DFT results

With MS1, we obtain for the Va_Ga (q = 0) defect in AlGaBN3 in P21, No. 4 (36-atom host supercell) a net spin magnetic moment per cell of 3.001 μ_B and a maximum site-projected spin moment of 0.526 μ_B.

Calculations on Pd4RhSc5 in P4/mmm, No. 123 with DFT-r2SCAN yield a lattice parameter a of 3.293 angstrom and a c of 16.22 angstrom.

Calculations on RuIrSr4O8 in Cmmm, No. 65 with DFT-HSE06 (remark: doubtful: it includes the strain energy of another functional's geometry) yield an E_form of -2.09 eV atom⁻¹.

Calculations on a slab model of the (110) surface of InCuAuHf (approximately 9 Å thick, with Ni on the outermost Cu sites) with vdW-DF3-opt1 yield a near-Fermi-level density of states (DOS, window half-width ≈ 0.2 eV) of 0.631 states/eV per atom.

With mTASK, we obtain for the (001) surface of BaIn in Cmcm (5.5 Å film) a near-Fermi-level density of states (DOS, window half-width ≈ 0.2 eV) of 0.927 states/eV per atom.

With HSE06+D3(BJ), we obtain for Pt3S2Se2Te2 in P3m1, No. 156 a near-Fermi-level density of states (DOS, window half-width ≈ 0.4 eV) of 0.253 states/eV per atom.

With DFT-PBEsol, we obtain for the Sb_Te defect in Y2Se2Te in Immm, No. 71 (substitution level 1/7) a substitutional energy of 1.94 eV.

Calculations on AlCu4(0001) in P-3m1, No. 164 (20.3 Å thin film) with EAM (force field) yield a specific surface energy of 1.29 J/m2.

With DFT-PBEsol, we obtain for the Va_Sc (q = 0) defect (11-fold site) in PtIr2Sc4 in R-3m, No. 166 (28-atom host supercell) a near-Fermi-level density of states (DOS, window half-width ≈ 0.4 eV) of 0.544 states/eV per atom.

With DFT-r2SCAN, we obtain for the Va_Sn (q = 0) defect (site 2 of 3) in Sn4Ga3MgSr2 in C222, No. 21 (30-atom host supercell) a mean outward NN displacement Δr around the defect of -0.833 angstrom and a largest atomic shift in the host crystal of 2.832 angstrom.

Calculations on TaVPd6 in P4/mmm with DFT-HSE06 (remark: doubtful: the average over energy may be far from the value at the Fermi level itself, and can even change the other way) yield a spin polarization around the Fermi energy of 51.65 %.

With PBEsol+D3(BJ), we obtain for the (010) surface of AgZnGaTe3 in Cm (10.8 Å film) a calculated min. direct gap of 1.219 eV.

With DFT-r2SCAN, we obtain for the Al_Mn (q = 0) defect in AlPtCoMn in F-43m, No. 216 (32-atom host supercell) a mean outward NN displacement Δr around the defect of -0.024 angstrom and a largest atomic shift in the host crystal of 0.037 angstrom.

Calculations on Pb2SnSTeSe in Cm with DFT-PBEsol yield an E_form of -0.44 eV atom⁻¹.

With sX-LDA, we obtain for scandium polonide(11-20) in P63/mmc, No. 194 (8.0 Å thin film) (remark: doubtful: this k-mesh is coarse for a metal) an ionisation energy of 3.71 eV.

With AM05, we obtain for the Tl_Cd defect in SnAl2CdO6 in R3, No. 146 (substitution level 1/7) (remark: doubtful: the moment doesn't fit the electron count, so bands are partly filled on this k-mesh) a net spin magnetic moment per cell of 0.749 μ_B and a maximum site-projected spin moment of 0.253 μ_B.

With DFT (LDA), we obtain for the Ru_Hf (q = 0) defect (13-fold site) in Al2RuHf6 in P-62m, No. 189 (27-atom host supercell) a near-Fermi-level density of states (DOS, window half-width ≈ 0.4 eV) of 0.919 states/eV per atom.

With HSE06+D3(BJ), we obtain for PtHf2S6 in P-3m1, No. 164 a calculated maximum bandgap in the neighbourhood of the Fermi energy of 1.123 eV and a calculated gap between the highest occupied and lowest unoccupied levels of 1.123 eV.

With DFT (LDA), we obtain for the (100) surface of K2CdSnS4 in I-4 (7.2 Å film) a calculated min. direct gap of 1.847 eV.

Calculations on Co5FeZr6(010) in Cmmm, No. 65 (20.0 Å thin film) with DFT-PBEsol yield an E_vac − EF of 3.89 eV.

Calculations on the Mn_Rh defect in Al2GaPdRh2Hf3 in Cm, No. 8 (substitution level 1/6) with DFT-PBEsol yield a substitutional energy of 1.64 eV.

With PET-OMat-S (machine-learned potential), we obtain for the H_i (q = 0) defect in ZnPtRhNb in I-4m2, No. 119 (32-atom supercell, referenced to the pure elements) a formation enthalpy of 0.54 eV.

Calculations on PtNi5Co10 in Immm, No. 71 with DFT-r2SCAN yield a near-Fermi-level density of states (DOS, window half-width ≈ 0.4 eV) of 0.888 states/eV per atom, a spin polarization around the Fermi energy of -69.77 %, a maximum site-projected spin moment of 1.969 μ_B and a ΔH_mix relative to Co5Pt3 (Cmmm) and Co5Ni3 (Cmmm) of 0.785 meV per atom.

With HSE06@PBE, we obtain for the Va_C (q = 0) defect (site 4 of 4) in SiGe3C4 in Cm, No. 8 (32-atom host supercell) a calculated maximum bandgap in the neighbourhood of the Fermi energy of 0.565 eV and a calculated gap between the highest occupied and lowest unoccupied levels of 0.348 eV.

With DFT (LDA), we obtain for the Te_I defect (site 2 of 2) in SnInI3 in Cmcm, No. 63 (substitution level 1/18) a calculated maximum bandgap in the neighbourhood of the Fermi energy of 1.227 eV and a calculated gap between the highest occupied and lowest unoccupied levels of 0.000 eV.

Calculations on HgCu2GeSTe3(010) in Cm, No. 8 (12.7 Å thin film) with SCAN+rVV10 yield an ionisation energy of 5.23 eV.

Calculations on the (100) surface of Rb2MgHF3 in Immm (10.1 Å film) with DFT-PBEsol yield a specific surface energy of 0.37 J/m2.

Calculations on the Va_V (q = 0) defect in VTa4HfC4 in R-3m, No. 166 (40-atom host supercell) with DFT-PBEsol yield a near-Fermi-level density of states (DOS, window half-width ≈ 0.4 eV) of 0.323 states/eV per atom.

With OFR2, we obtain for the P_N defect (site 4 of 4) in WNb5C2N4 in P3m1, No. 156 (substitution level 1/16) (remark: doubtful: it includes the strain energy of another functional's geometry) a substitutional energy of 3.14 eV.

Calculations on the Na_Cd defect in CdCu2GeS3Se in Cm, No. 8 (substitution level 1/4) with DFT-r2SCAN yield a substitutional energy of -0.45 eV.

Calculations on NiPt2(001) in I4/mmm, No. 139 (11.0 Å thin film) with DFT-PBEsol yield a near-Fermi-level density of states (DOS, window half-width ≈ 0.2 eV) of 1.422 states/eV per atom, a spin polarization around the Fermi energy of -40.00 %, a maximum site-projected spin moment of 0.841 μ_B and a local orbital moment on the most magnetic species of 0.024 μ_B.

With DFT-PBEsol, we obtain for FeMnB3(001) in Cmcm, No. 63 (5.9 Å thin film) a net magnetization of 0.65 μB per atom.